BaCaBiBr (R-3m) by HISS -> calculated maximum bandgap in the neighbourhood of the Fermi energy 2.641 eV, calculated highest occupied to lowest unoccupied eigenvalue gap 2.641 eV